Calculated properties

* tetragonal TiRuOsGe (space group P4/nmm, tetragonal): PBE magnetization M 0.0 μB per atom
* monoclinic Ca₂Ti₂Ni₃Si₃ (space group Pm, monoclinic): PBE magnetization M 0.0 μB per atom
* trigonal KCu₃Se₂ (space group P3̄m1, trigonal): r²SCAN magnetization M 0.0 μB per atom
* trigonal VFeBe₄ (space group P3̄m1, trigonal): r²SCAN magnetization M 0.0 μB per atom
* rhombohedral Ba₃Ni₂O₄(PO₄)₂ (space group R3̄m, rhombohedral): r²SCAN+U (remark: the magnetic order is undecided) magnetization M 0.0 μB per atom
* BaRhAsF (space group P4/nmm): r²SCAN (remark: the magnetic order is undecided) magnetization M 0.1 μB per atom
* rhombohedral YBr₃ (yttrium tribromide) (space group R3̄, rhombohedral): r²SCAN+rVV10 magnetization M 0.0 μB per atom
* Hf5Mn3Ir2 (space group R-3m): r²SCAN magnetization M 0.0 μB per atom
* orthorhombic GdWB₂ (space group Pmmn, orthorhombic): r²SCAN magnetization M 0.0 μB per atom
* triclinic NbReO₅Cl₂ (space group P1, triclinic): r²SCAN+rVV10 magnetization M 0.0 μB per atom
* cubic perovskite NaOsO₃: r²SCAN magnetization M 0.0 μB per atom
* trigonal ordered Ba₀.₅Ca₀.₅MnO₃ (space group P31c, trigonal): r²SCAN+U magnetization M 0.0 μB per atom
* cubic CsTlF₃ (space group Fm3̄m, cubic): HSE06 magnetization M 0.0 μB per atom
* cubic ReCoAl₂ (space group Fm3̄m, cubic): r²SCAN magnetization M 0.2 μB per atom
* 1T-manganese(IV) oxide: r²SCAN+U+rVV10 magnetization M 1.0 μB per atom
* BaMo3Te3 (space group P63/m): r²SCAN magnetization M 0.0 μB per atom